First-principles data

tetragonal MgPtSi in No. 129 / r²SCAN / DOS within ~0.2 eV of EF 0.509 states/eV per atom